{"compound": "a-SiO2 (4.1 OH/nm²)", "system": "phenol adsorbed, surface cell area 1.45 nm², p = 10 Pa", "method": "transition-state theory on HSE06-D3(BJ)//r²SCAN+rVV10", "remark": "not checked against measurements; one patch of a glass that a learned potential made; the reference surface relaxed to a lower form; the slab has a lower form", "log10 of the equilibrium fractional coverage of the molecular (non-dissociated) precursor state at 250 °C, ignoring its reactions": -2.9}
{"compound": "a-Si3N4 with 4.3 NH2/nm² and 4.3 NH/nm²", "system": "tetraisopropoxohafnium adsorbed on a full inhibitor layer of acetic acid (bound by AcOH + NH2* → C2H3O2* + NH3; 4.3 per nm²), surface cell area 1.16 nm², p = 10 Pa", "method": "transition-state theory on optB88-vdW//r²SCAN+rVV10", "remark": "not checked against measurements; crowded by its periodic images; one patch of a glass that a learned potential made; the slab has a lower form; with estimated vibrations", "log10 of the equilibrium fractional coverage of the molecular (non-dissociated) precursor state at 250 °C, ignoring its reactions": -6.6}